Formula; Symmetry; System; Theory; Result
Sc3CoIn2; No. 123; +1.2% biaxial strain in the (110) plane; PBEsol+SOC; "density of states within about 0.2 eV of the Fermi level 0.550 states/eV per atom; largest spin moment on one atom 0.813 μB; largest orbital moment on one atom, in size 0.038 μB"
Rh5Zn; P4/mmm; +2.4% biaxial strain in the (001) plane, other dimensions held; mBEEF; "density of states within about 0.2 eV of the Fermi level 1.235 states/eV per atom; energy relative to the unstrained cell 25.58 meV/atom; mean in-plane stress, positive in tension 12.37 GPa"
CaSc3N; Pm-3m; -; r2SCAN; density of states within about 0.2 eV of the Fermi level 1.351 states/eV per atom
Ti2Ni; No. 139; -1.2% biaxial strain in the (001) plane; HISS; "density of states within about 0.2 eV of the Fermi level 0.513 states/eV per atom; mean Fermi velocity 5.300 10⁵ m/s; energy relative to the unstrained cell 1.959 meV/atom; mean in-plane stress, positive in tension -1.973 GPa"
HfRuCu4; No. 216; -; SOGGA11; density of states within about 0.2 eV of the Fermi level 1.019 states/eV per atom
ZrMoC; No. 157; -; HSE06; density of states within about 0.2 eV of the Fermi level 0.413 states/eV per atom
Fe4Al3; I4/mmm; -; BLYP; "density of states within about 0.2 eV of the Fermi level 0.639 states/eV per atom; spin polarisation near the Fermi level -18.32 %; largest spin moment on one atom 2.225 μB"
HfZrTi2N4; Pmm2; -; LDA; density of states within about 0.2 eV of the Fermi level 0.282 states/eV per atom
Ta5W3; No. 65; -; MS-PBEl; density of states within about 0.2 eV of the Fermi level 0.891 states/eV per atom
Ir3Rh; P4/mmm; -; HISS; "density of states within about 0.2 eV of the Fermi level 0.667 states/eV per atom; mean Fermi velocity 7.793 10⁵ m/s"
Ga2In2N3As; No. 8; -; AM05; density of states within about 0.2 eV of the Fermi level 0.114 states/eV per atom
V2In; No. 139; -; HISS; "density of states within about 0.2 eV of the Fermi level 0.394 states/eV per atom; mean Fermi velocity 6.093 10⁵ m/s; shear modulus (Hill average) 102.3 GPa; Young's modulus (Hill average) 252.2 GPa; elastic constant C11 284.1 GPa; elastic constant C12 125.3 GPa"